Compound; Symmetry; System; Functional; Result; measured
orthorhombic WO₃; Pbcn, #60; Fe_W, 1/8 substitution; DFT-PBEsol; "net spin moment of the cell 4 μB; largest spin moment on one atom 1.780 μB"; -
Ti₄AlSiN₂; P-6m2, #187; neutral N_Si, 32-atom simulation cell, with respect to the elemental phases; DFT (r2SCAN); formation energy 0.9 eV; -
wurtz-stannite AgCd₂GaS₄; -; Ni_Ga, 1/4 substitution; PBE0; "theoretical widest gap near the Fermi level 1.902 eV; theoretical gap between filled and empty levels 1.902 eV; net spin moment of the cell 3 μB; largest spin moment on one atom 1.714 μB"; undoped AgCd2GaS4 (orthorhombic, Pmn21): optical gap = 2.15 eV (300 K)
Pd3NiSe4; P42/m; Cr substituting for Pd (site 1 of 2), 1 in 12; DFT-PBEsol; substitution energy 0.6 eV; -